Zr₆C₅N in P-3m1, No. 164 | r2SCAN | lattice constant a: 3.323 Å | c lattice constant: 16.24 Å | density: 6.646 g/cm³ | mean nearest-neighbour (NN) spacing: 2.322 Å
SbB₃N₄ in Pmm2, No. 25 | r2SCAN+D4 | density of electronic states g(E) within roughly 0.2 eV on either side of the Fermi level: 0.203 states/eV per atom
CuPt-ordered Ga₀.₅Al₀.₅As in R3m, No. 160, uniaxial [0001] strain of +1.5% | GFN1-xTB (tight binding) | wavenumber of the lowest-lying optical phonon at the Brillouin zone centre (negative if imaginary): 45.90 cm-1
Na2CuBr3 in P-3m1 | PBEsol | ΔE_f: -1.16 eV/atom
NiPdFeMn in Pmmm, No. 47 | PBE | net magnetic moment μ: 1.85 Bohr magnetons per atom
ordered AlP₀.₅As₀.₅ in P-4m2, No. 115, +5.4% [100]/[001] shear strain | PBEsol | E(ε) − E(0): 10.81 meV per atom | τ: 2.955 GPa
TiMoSTe₃ in P3m1, No. 156 | PBE+D3(BJ) (remark: doubtful) | c lattice constant: 13.03 Å
TiHf₂N₃ in C2/m, No. 12, uniaxially strained by -3% along [001], zero transverse strain | PBEsol | density of electronic states g(E) within roughly 0.4 eV on either side of the Fermi level: 0.328 states/eV per atom | E(ε) − E(0): 16.54 meV per atom | σ (uniaxial, tension positive): -16.80 GPa